Crystal  Symmetry  Theory  Result
monoclinic Ra₂LaOsO₆  Pc  DFT-r2SCAN  ΔHf -2.4 eV per atom
tetragonal CsCuO₂  I4₁/amd  DFT-PBE  magnetic moment per atom 0.0 μ_B/atom
rhombohedral K₃VSe₄  R3c  DFT-PBE  volume 32 Å3/atom
rhombohedral Mg₂FeRuO₆  R3  r²SCAN+U  magnetic moment per atom 0.2 μ_B/atom